Computed values

Calculations on C1 Mo3 N1 Ru1 (Imm2, orthorhombic) with r²SCAN yield an E_form of -0.1 eV/atom.